Formula; Space group; Case; Method; Remark; Result
monoclinic HfO2; P21/c; Sn on Hf's site next to Ta on Hf's site, net spin 0 μB at charge +1 and 1 μB at charge 0, in a metastable form at charge 0; r2SCAN meta-GGA; "one charge is never the lowest (negative U); the host also self-traps holes; such values missed their lab check"; PL band width W(0 K) for hole capture by the 0 state 0.60 eV
alpha-Al2O3; R-3c; Pt atom occupying an Al lattice site, spin magnetic moments of 2 and 1 μB in charge states -1 and -2, respectively; r2SCAN meta-GGA; "one charge is never the lowest (negative U); such values missed their lab check"; PL band width W(0 K) for hole capture by the -2 state 0.59 eV